Computed values

compound & space group & system & method & remark & result \\
\hline
(0001)-oriented D019 Mn$_{3}$Ga surface & P6$_{3}$/mmc, No. 194 & top layer Mn$_{3}$Ga, then Mn$_{3}$Ga & r2SCAN & - & Δz of surface Mn (positive away from the slab center) 0.04 Å; Δz of surface Ga (positive away from the slab center) 0.09 Å \\
(100)-oriented Ba$_{5}$Co$_{5}$O$_{14}$ surface & C2, No. 5 & top layer Ba$_{2}$CoO$_{2}$, then O & r2SCAN+U & - & Co magnetic moment (topmost sites, within atomic spheres) 2.60 μ_B; O magnetic moment (topmost sites, within atomic spheres) 0.27 μ_B \\
(211)-oriented Sr$_{4}$MgFe$_{3}$O$_{12}$ surface & Im-3m, No. 229 & top layer O (out of 4 O), then half a layer of Sr$_{2}$Fe$_{2}$, O, half a layer of O and Sr$_{2}$MgFeO$_{2}$ and, on the other side, top layer half a layer of O, then half a layer of Sr$_{2}$Fe$_{2}$, O, 3 O (out of 4 O) and Sr$_{2}$MgFeO$_{2}$ & r2SCAN & - & surface energy averaged over both terminations 1.28 J/m2; half the trace of the mean surface stress tensor (tensile positive) 0.4 N/m \\
rock-salt AlN & - & S on the N site & r2SCAN with HSE06 band edges & - & (+/0) donor level above the valence band 5.51 eV; (+/0) donor level below the conduction band 0.54 eV; (0/-) acceptor level above the valence band 5.96 eV; (0/-) acceptor level below the conduction band 0.09 eV \\
(100)-oriented La$_{3}$Au$_{3}$Bi$_{4}$ surface & I-43d, No. 220 & top layer LaAu, then 2 Bi & r2SCAN+rVV10 & - & work function 3.65 eV \\
InVO$_{4}$-V & - & Co on the In site & HSE06 & further charges may be stable & (3+/2+) triple donor level above the valence band 0.19 eV; (3+/2+) triple donor level below the conduction band 2.85 eV; (2+/+) double donor level above the valence band 0.47 eV; (2+/+) double donor level below the conduction band 2.56 eV; (+/0) donor level above the valence band 0.59 eV; (+/0) donor level below the conduction band 2.44 eV \\
Cu2Ga2TeS3 & C2 & Te vacancy, in the growth that favours it most & r2SCAN with HSE06 band edges & further charges may be stable & defect formation energy of the +2 charge state for E$_{F}$ at the valence band edge 1.08 eV; defect formation energy of the +1 charge state for E$_{F}$ at the valence band edge 2.07 eV; defect formation energy of the 0 charge state for E$_{F}$ at the valence band edge 1.70 eV; defect formation energy of the -1 charge state for E$_{F}$ at the valence band edge 3.10 eV; defect formation energy of the -2 charge state for E$_{F}$ at the valence band edge 4.72 eV \\
MgGeN$_{2}$ & Cm, No. 8 & O on the N site, Wyckoff position 2a (0.44, 0, 0.8) & r2SCAN with HSE06 band edges & - & (+/0) donor level above the valence band 2.72 eV; (+/0) donor level below the conduction band 0.04 eV \\